Computed values

a-SiO2, one Cl2 molecule, single-cell bottleneck in a ring containing 9 silicon and 9 oxygen atoms, center-to-nearest-atom distance 2.46 Å in the pristine glass, closest approach 2.85 Å between Cl and O; transition-state theory on r2SCAN+rVV10 (remark: not checked against measurements; a learned potential made the glass; may hold only below about 10^2 Pa; uncertain by an order of magnitude or more; a real film may be far more permeable); base-10 logarithm of the gas permeability of that cell in mol/(m·s·Pa) at 25 °C in the dilute limit: -19.2